DFT results

Calculations on H at the asymmetric 35.4° grain boundary (1 -4 1)/(-11 -4 5) (Σ27) in L12 Al3Sc (lowest arrangement found, 1.88 solute atoms per nm²) with r²SCAN (remark: not checked against measurements) yield a ⟨E$_{seg}$⟩ per solute atom (from its most stable bulk Al$_3$Sc site, negative if bound) of -0.91 eV.